First-principles data

1. Cs2O (space group Pnma): HSE06 theoretical band gap 2.58 eV; vs experimental value: Cs2O (R-3m): band gap 2.1 eV (n-type, approximate)